orthorhombic HfSnSi2O8 in Immm | r²SCAN (remark: doubtful: it includes the strain energy of another functional's geometry) | formation energy -2.74 eV per atom
Pb6SnGeI16, two-dimensional crystal | MACE-MPA-0 (machine-learned potential) | formation energy -0.77 eV per atom
orthorhombic PtSi in Pnma, (001) surface, 8.9 Å film | GGA-PBEsol | surface energy 1.73 J/m²
BC8 tin | GGA-PBEsol | lattice constant a 7.947 Å | density 6.285 g/cm³ | mean distance to the nearest neighbour 2.849 Å | shortest distance between two atoms other than H 2.849 Å [experimental value: Sn (white tin, I41/amd): density = 7.29 g/cm³ (288 K)]